{"formula": "AgInCuSn", "sg": "Pm", "case": "+2.4% biaxial strain in the (001) plane, other dimensions held", "xc": "DFT (LDA)", "remark": "doubtful: this method may have relaxed the cell to another structure than the given one", "density of states within about 0.2 eV of the Fermi level [states/eV per atom]": 0.318, "energy relative to the unstrained cell [meV/atom]": 8.099, "mean in-plane stress, positive in tension [GPa]": 3.164}
{"formula": "TlAlF4", "sg": "I4/mcm", "xc": "DFT-r2SCAN", "formation energy [eV/atom]": -3.29}
{"formula": "Rh2Co4CuAl7", "sg": "Amm2", "case": "+1.8% shear strain between [100] and [010]", "xc": "DFT-PBEsol", "remark": "doubtful", "shear stress [GPa]": 2.422}
{"formula": "CdCo2SnO6", "sg": "R3", "xc": "PET-OMat-S (machine-learned potential)", "bulk modulus [GPa]": 152}
{"formula": "Sn2GeSi", "sg": "R3m", "xc": "rSCAN", "volume [Å³/atom]": 28.2}
{"formula": "Ba10P5ClBr4", "sg": "R-3m", "xc": "r²SCAN+rVV10", "computed smallest direct gap [eV]": 1.329}
{"formula": "InAlPSb", "sg": "R3m", "case": "on the lattice of InGaPSb", "xc": "SCAN", "density of states within about 0.2 eV of the Fermi level [states/eV per atom]": 0.044}
{"formula": "K2FeNb5O15", "sg": "Cmmm", "xc": "DFT-r2SCAN", "net magnetic moment [μB/atom]": 0.22}